DFT results

Calculations on P_Se in free-standing monolayer penta-PdSe₂ with rev-vdW-DF2 yield a favoured charge state q for EF in the middle of the gap of 0.00 e.
With r2SCAN+rVV10, we obtain for W on Mo's site beside an adatom of H in free-standing monolayer 2H-MoS2 a favoured charge state q for EF in the middle of the gap of 1 e.
With HSE06, we obtain for a pair of adjacent Se vacancies in the same plane of a freestanding puckered SnSe monolayer (remark: a charge is only barely stable) a favoured charge state q for EF in the middle of the gap of 0.00 e, a maximum stable charge state of 2 e and a lowest accessible stable charge state q of -2 e.
Calculations on tin adatom on free-standing single-layer 1T-SnS₂ with r2SCAN+rVV10 yield a favoured charge state q for EF in the middle of the gap of 1 e.